Simulation summary

* amorphous Sb27Se73: r²SCAN+rVV10 (remark: a learned potential made the glass) ⟨CN⟩ 2.41, energy of formation from the elements -0.0818 eV/atom